Formula; Space group; System; Theory; Remark; Volume change per Be atom relative to the pure host [Å^3]
Mo; Im-3m; ordered alloy with Be on 1 of 16 Mo sites, neutral Mo15Be cell of symmetry Pm-3m; DFT (r2SCAN); good to about 1 Å³; -5.1